{"formula": "a-SiO₂ (normal density, bond-switching model)", "case": "reaction Si-O + NH3 → Si-NH2 + H-O of one molecule with one Si-O bond, attack on the Si of an SiO4 unit at one 1.63 Å bond chosen for a low saddle point, leaving O shared by 2 Si with a bridging angle of 133°", "xc": "PBE0-D3(BJ) on r2SCAN+rVV10 geometries", "remark": "barely checked against measurements; the glass is a bond-switching model; probably about 0.2 eV too low, to judge by coupled cluster on molecules", "E_TS (vs. free gas + empty glass) [eV]": 0.57}